{"compound": "HCO adsorbed on a (10-15) ruthenium surface already carrying 1.8 ethylcyclopentadienyl ligands per square nanometer", "system": "periodic surface cell of 1.69 square nanometres", "method": "rev-vdW-DF2", "remark": "this method missed its lab check on clean surfaces; the clean surface's cell may differ in width", "change in adsorption energy from the clean surface (positive if weaker) [eV]": 0.17}
{"compound": "HCOO adsorbed on Ir(111) precovered with 1.9 hfac per nm²", "system": "1.61 nm² cell, hfac: hexafluoroacetylacetonate", "method": "optB88-vdW//rev-vdW-DF2", "remark": "the same calculation in rev-vdW-DF2 missed its lab check on clean surfaces; the clean surface's cell may differ in width", "change in adsorption energy from the clean surface (positive if weaker) [eV]": -0.08}